According to LAK on r2SCAN geometries, an In atom (bonded to 5 O; to 6 O without the defect; 2.56 Å from the defect) at an O vacancy (charge +2; the missing O was bonded to 3 In and 1 Ga; nearest metals In at 2.4 Å, In at 2.6 Å, Ga at 2.7 Å, In at 3.0 Å and Zn at 3.6 Å) in low-density a-InGaZnO4 (ρ = 4.75 g/cm³) (remark: such values missed their lab check, which had only other elements; a learned potential made the glass; the structure isn't a minimum in HSE06; includes a lasting rearrangement of the glass) has an indium-115 quadrupolar coupling C_Q of 132 MHz.

At the scalar-relativistic r2SCAN level, an isolated He⁰–Se⁰ atom pair (lowest state found, E(AB) − E(A) − E(B)) (remark: not checked against measurements) shows an interatomic potential at 0.3 Å of 568.9 eV, an interatomic potential at 0.35 Å of 397.5 eV, an interatomic potential at 0.4 Å of 289.9 eV, an interatomic potential at 0.45 Å of 217.2 eV, an interatomic potential at 0.5 Å of 164.8 eV and an interatomic potential at 0.6 Å of 95.87 eV.

At the rev-vdW-DF2 level, an ordered monolayer of the sulfonic acid C12H26O3S (R-SO3H → RSO3* + H*, R = dodecyl, H* on a surface anion) on clean (101) facet of anatase-phase TiO2 (2.58 × 10¹⁴ molecules/cm², 1 per cell) (remark: this kind of calculation missed its lab check; such tilts were far too large) shows a tail tilt angle θ from the surface normal of 62 degrees.

According to DFT-PBEsol, Al2CuIr (#67) (r²SCAN meta-GGA geometry, axes labelled b, c, a from longest to shortest) has a (ρ₀λ)_a, constant mean free path of 51.5 ×10⁻¹⁶ Ω m², a ρ₀λ product along b (constant mean free path approximation) of 64.1 ×10⁻¹⁶ Ω m², a resistivity–mean free path product for transport along c, constant-λ approximation of 116 ×10⁻¹⁶ Ω m² and a ρλ product (constant mean free path, from the direction-averaged conductivity) of 68.8 ×10⁻¹⁶ Ω m².

At the r2SCAN on r2SCAN+rVV10 geometries level, an unsupported (-101) nanosheet comprising 4 cationic layers of m-ZrO2 (P21/c) (pristine surface) (remark: not checked against measurements; the film left that phase as it relaxed, and what it became depends on the search) shows a slab energy in excess of the bulk crystal divided by the total area of both surfaces of 1.376 J/m², an E_rel (reference: bulk monoclinic P21/c) of 759.8 meV per cation and an absolute vacuum-level difference between the two surfaces of 0.00 eV.

At the transition-state theory on optB88-vdW//r2SCAN+rVV10 level, Ge2H6 adsorbed on bare Si0.5Ge0.5(100), with buckled dimers (p(2×2)) (1.22 nm² cell, gas at 10 Pa) (remark: not checked against measurements; one random arrangement of the alloy) shows a log10 of the fractional coverage of physisorbed or chemisorbed intact molecules in equilibrium with the gas at 250 °C, not counting reactions of -6.0.

At the rev-vdW-DF2 level, the reaction AlH(N(CH3)2)2* → Al(N(CH3)2)2* + H* on Al-terminated γ-TiAl(110) (remark: this method missed its lab check) shows an activation barrier relative to the adsorbed reactant of 0.24 eV and a transition-state energy referenced to the vapor-phase reactant of -2.62 eV.

According to PBEsol + non-self-consistent spin-orbit coupling on rescaled r2SCAN geometries, a free-standing [100] nanowire (d = 0.48 nm) of Mo3Si (#223) (6-atom Mo4Si2 repeat unit, axial transport at 300 K) (remark: not checked against measurements; gapped, so only thermal carriers conduct and the value is very unsure) has a ballistic conductance of 0.0428 G₀, a ballistic conductance per unit area of 0.0187 ×10¹⁵ S/m², a ratio of ballistic conductance per cross-sectional area to that of the bulk of 0.0232 and a ratio of electrical conductivity to that of the bulk for a common constant relaxation time of 0.0126.

According to ωB97X-D3(BJ), gaseous TaO2(OH) (name: hydroxodioxotantalum) has a zero-point energy correction of 0.510 eV, a lowest normal-mode frequency (harmonic) of 170 1/cm and a max. harmonic vib. freq. of 3950 1/cm.

At the PBE0-D3(BJ)//ωB97X-D3(BJ) level, gaseous ReO3F (name: fluorotrioxorhenium) (remark: not checked against measurements) shows a vertical IE of 12.46 eV, an adiabatic ionization energy of 12.15 eV, a vertical electron affinity (VEA) of 1.16 eV, an electron affinity (adiabatic) of 1.80 eV and a VDE of the anion of 2.86 eV.

According to PBEsol on r2SCAN geometries, one impact of a neutral 35 eV Ar atom on Si(100)-(2×1), with one Cl on each dimer atom (incident along the normal, aimed at a point 0.1 Å from the highest Si atom, on a line that passes 0.75 Å from Cl 1.9 Å above the top and 0.10 Å from Si at the top, slab at 0 K) (remark: not checked against measurements; one trajectory, not a mean) has a permanent energy change of the relaxed substrate and any sputtered or scattered species at rest, referenced to the unbombarded substrate and free projectile of 4.00 eV.

According to PBE0-D3(BJ) on r2SCAN+rVV10 geometries, one triplet O2 molecule in glassy phosphosilicate network of composition Si32P4O74 with 0.125 P atoms per Si (at the minimum-energy site of one simulation cell, centre 2.73 Å from the closest atom of the guest-free glass, closest contact O···O = 2.78 Å) (remark: not checked against measurements; the glass is a bond-switching model; the search can miss sites where the gas takes an electron or reacts) has an insertion energy (from the gas phase, negative when bound) of -0.14 eV.

According to optB88-vdW//rev-vdW-DF2, AlH2Cl(ads) on CoAl(110) with Al/Co termination (remark: the same calculation in rev-vdW-DF2 missed its lab check) has an adsorption energy E_ads (negative = bound) of -3.34 eV and a formation energy referenced to solid Al and gas-phase HCl and H2 of -3.73 eV.

At the PBE0-D3(BJ) on r2SCAN+rVV10 geometries level, the reaction Si-O + NH3 → Si-NH2 + H-O of one molecule with one Si-O bond in borophosphosilicate glass with three B and two P to 14 Si (modelled as Si28B6P4O75) (at the bond with the lowest transition state found) (remark: barely checked against measurements; the glass is a bond-switching model; probably about 0.2 eV too low, to judge by coupled cluster on molecules) shows an activation barrier ΔE‡ referenced to the molecule's most stable precursor state at the bond of 0.63 eV.

At the PBEsol on r2SCAN geometries level, Cu on W's site in amorphous Ta40W35Si25 (mean over sites) (remark: not checked against measurements; a learned potential made the glass; only 2 sites gave a value) shows an energy of substitution with Cu and W chemical potentials taken from the bulk elements of 0.20 eV.

At the transition-state theory on r2SCAN+rVV10 level, the reaction [C2H5O]* + HfCl4 → Cl* + [C2H5O]HfCl3 at a full inhibitor layer of ethanol (bound by EtOH + OH* → C2H5O* + H2O; 5.4 per nm²) on amorphous Al2O3 with 7.2 OH per nm² (1.11 nm² cell, gas at 10 Pa) (remark: not checked against measurements; from a constrained structure, not a true saddle; one patch of a glass that a learned potential made; the slab has a lower form; with estimated vibrations) shows a log10 of the site-normalized net reaction rate in s⁻¹ at 150 °C, with competing channels neglected of 4.1, a log10 of the site-normalized net reaction rate in s⁻¹ at 250 °C, with competing channels neglected of 3.7 and a log10 of the site-normalized net reaction rate in s⁻¹ at 350 °C, with competing channels neglected of 3.2.

According to ωB97M-V//ωB97X-D3(BJ), the gas-phase DI channel e⁻ + IrO2Br2 → 2e⁻ + IrOBr2⁺ + O (remark: not checked against measurements) has a thermodynamic threshold (T = 0 K) of 12.50 eV.

At the DFT-r2SCAN level, a free-standing (111) slab, 1.15 nm thick, of Nb (#229) (12-layer slab at 300 K, current in the [10-1] direction, from site projections within atomic spheres) (remark: magnetic here, unlike the bulk, perhaps spuriously; functionals differ widely on its moments) shows a relative contribution of atomic layer 1 from the top to the ballistic conductance of 8.7 %, a relative contribution of atomic layer 2 from the top to the ballistic conductance of 10.4 %, a relative contribution of atomic layer 3 from the top to the ballistic conductance of 6.5 %, a relative contribution of atomic layer 4 from the top to the ballistic conductance of 7.7 %, a relative contribution of atomic layer 5 from the top to the ballistic conductance of 9.3 % and a relative contribution of atomic layer 6 from the top to the ballistic conductance of 7.5 %.

At the DFT-HSE06 level, an H interstitial near the Al2O3/GaN(0001) interface (3.7 Å inside the amorphous Al2O3 from interface 1, where it meets the Ga face (0001) of GaN, charge +1 geometry bonded to 1 O, charge -1 geometry bonded to 2 Al) (remark: one site in one model) shows a spin-only total magnetic moment of the supercell, charge state 0 of 1 μ_B, a d_min of the H atom (bond to Al, q = 0) of 1.935 Å, a Q(H) from IAO analysis, charge state 0 of 0.01 e and a largest Hirshfeld-projected spin on any one atom, an H atom, charge state 0 of 0.30 μ_B.

At the r2SCAN+rVV10 level, a free-standing (110) film of 4 cation layers cut from tetragonal (P42/nmc) Hf0.5Zr0.5O2 (indexed on a 3.6 × 3.6 × 5.2 Å cell, Hf and Zr in alternate planes, with 2 × (O replaced by 2 F) on each face per 26 Å² cell) (remark: not checked against measurements; the film left that phase as it relaxed, and what it became depends on the search) shows an average bond length of 2-fold coordinated surface F of 2.10 Å, an average q_Bader of surface F bound to 2 cations of -0.74 e, an average bond length of 3-fold coordinated surface O of 2.06 Å and an average q_Bader of surface O bound to 3 cations of -1.29 e.

At the PBEsol on r2SCAN geometries level, an extra Cu atom in amorphous Hf2Si2O5N2 (charge 0, mean over cells' lowest sites) (remark: not checked against measurements; a learned potential made the glass; charge or spin leaves the guest in some cells) shows an insertion energy relative to bulk Cu of 1.97 eV and an E_sol (ref. free Cu atom) of -2.10 eV.

At the scalar-relativistic MP2 level, an isolated Ar⁰–Ti⁰ atom pair (lowest electronic state found, classical scattering, repulsive part of the potential, vs. center-of-mass energy) (remark: not checked against measurements) shows a cross section for momentum transfer at an energy of 100 eV of 3.44 Å² and a cross section for momentum transfer at an energy of 300 eV of 1.95 Å².

According to r2SCAN-D4//ωB97X-D3(BJ), gaseous Co(CO)2(NO)(CNMe) (name: dicarbonyl(methyl isocyanide)(nitrosyl)cobalt) (remark: not checked against measurements) has an adiabatic ionization energy of 7.74 eV, an electron affinity (adiabatic) of 0.80 eV and a VDE of the anion of 1.49 eV.

At the r2SCAN with a full core hole level, an O atom (neighbours Ga at 1.88 Å (which has 4 O), Zn at 1.98 Å (4 O), Zn at 2.10 Å (4 O), In at 2.25 Å (5 O)) in amorphous InGaZnO_x (In/Ga/Zn molar ratio 1/3/6) (pristine, quenched model 2, 1 eV broadening, energies calibrated against the measured ZnO peak) (remark: such values missed their lab check; a learned potential made the glass) shows an onset energy of the oxygen K-edge NEXAFS spectrum at the 0.25 Mb level of 532.41 eV, a center of gravity of the O K-edge absorption from 528 to 548 eV of 538.33 eV, an energy of the 1st of 3 peaks in the oxygen K-edge X-ray absorption spectrum of 534.0 eV, a position of the 2nd of 3 oxygen K-edge absorption peaks of 537.2 eV and an O K-edge XAS peak energy E_peak (3rd of 3) of 542.4 eV.

At the r2SCAN ΔSCF on r2SCAN+rVV10 geometries level, a Ru atom (in C5H5Ru; bonded to 5 C, and to 2 O of the surface) of the adsorbed product of the step O-H* + RuCp2 → O-Ru(C5H5)* + CpH on α-cristobalite SiO2(101) with 4.9 single silanols per nm² (coverage 0.61 per nm²) (remark: its lab check passed, but had no case like this; its calibration, in a metal, may not carry over; the product may have lower forms; less sure for a transition metal in a compound) shows a Ru 3d5/2 binding energy (referenced to the vacuum level of the adsorbate-free surface, calibrated to one measured line) of 286.44 eV.

According to DFT-r2SCAN, the Si_O defect in cuprite (Cu2O) has a m_loc(Si), q = -1, PAW-sphere projection of 0.06 μ_B.

According to DFT-r2SCAN, the Σ7 (321)[-111] symmetric tilt grain boundary in CsCl-type RuAl has a d_min(Al-Al) of 2.70 Å, a closest Al-Ru approach of 2.43 Å and a d_min(Ru-Ru) of 2.59 Å.

At the rev-vdW-DF2 level, atomic H adsorbed on Si-terminated MnP-type RhSi(011) (axes b < a < c) (remark: this method missed its lab check) shows a ΔE_f (vs. H2(g)) of -0.29 eV.

According to transition-state theory on r2SCAN+rVV10, the reaction MoCl5 → MoCl4* + Cl* at a full inhibitor layer of benzenethiol (bound by PhSH → C6H5S* + ½ H2; 2.8 per nm²), less one molecule per cell, on bare TiN(100) (1.78 nm² cell, gas at 10 Pa) (remark: not checked against measurements; an unconfirmed saddle; the inhibitors move aside, over an unknown barrier; the product can fall back, so it assumes a further step that takes 1 s; with estimated vibrations) has a log10 of the site-normalized net reaction rate in s⁻¹ at 250 °C, with competing channels neglected of -8.4, a log10 of the site-normalized net reaction rate in s⁻¹ at 400 °C, with competing channels neglected of -6.4 and a log10 of the site-normalized net reaction rate in s⁻¹ at 550 °C, with competing channels neglected of -5.1.

At the PBEsol on HSE06 geometries level, interstitial Mo in monoclinic HfO2 (P21/c) (charge -1, spin 1/2, about C1 symmetry, nucleus: O with 3 Hf at 2.12 to 2.17 Å and 1 Mo at 2.14 Å, 2.14 Å from the atom with the most spin) shows an a_iso(¹⁷O) of 0.27 MHz, a ¹⁷O anisotropic HFCC A_aniso (A∥ = A_iso + 2A_aniso) of -5.42 MHz, a ¹⁷O quadrupole coupling constant of 2.06 MHz and a Voronoi spin population of the atom of 0.047 electrons.

According to DFT-r2SCAN, a Ga atom (bonded to 5 O; to 4 O without the defect; 3.63 Å from the defect) at an O vacancy holding one H (charge -1; as H on metal; the missing O was bonded to 2 In and 1 Ga; nearest metals Ga at 1.9 Å, In at 2.2 Å, In at 2.5 Å, In at 3.5 Å and In at 3.7 Å) in amorphous InGaZnO_x (In/Ga/Zn molar ratio 3/1/1) (remark: such values missed their lab check; a learned potential made the glass; it may ionize in a larger cell; metals trap two of the electrons, and in HSE06 such forms are almost never as stable as charge +1) has a nuclear quadrupole coupling constant C_Q of ⁷¹Ga of -10.5 MHz and an EFG asymmetry parameter η of 0.69.

According to transition-state theory on rev-vdW-DF2//r2SCAN+rVV10, the reaction [CH3O3S]* + Ru(tmm)(CO)3 → [CH3O3S]Ru(tmm)(CO)2* + CO (Ru(tmm)(CO)3 = tricarbonyl(trimethylenemethane)ruthenium) at a full inhibitor layer of methanesulfonic acid (bound by MeSO3H + NH2* → CH3SO3* + NH3; 3.4 per nm²) on amorphous Si3N4, surface groups: 4.3 NH2/nm² + 4.3 NH/nm² (at a gas pressure of 10 Pa, in a 1.16 nm² simulation cell) (remark: not checked against measurements; an unconfirmed saddle; its edge-sharing tetrahedra may be unusually reactive; one patch of a glass that a learned potential made; the slab has a lower form; with estimated vibrations) has an Arrhenius activation energy for reaction from the adsorbed state (250 °C) of 1.88 eV, a log k (base 10, k in s⁻¹) for the surface reaction from the adsorbed state at 250 °C of -4.6, a log10(k_rev/s⁻¹) at 250 °C of 9.8 and a log10 of the reaction probability at 250 °C of -18.0.